{"compound": "BuSH adsorbed on bare Mo(110)", "system": "coverage 0.89 per nm², intact", "method": "vdW-DF2", "remark": "at best metastable, as a reacted form is lower in r2SCAN+rVV10", "shortest adsorbate–surface S–Mo distance [Å]": 2.54}